First-principles data

Calculations on BGaP2 (R3m) with PBEsol yield a theoretical smallest direct gap of 1.219 eV.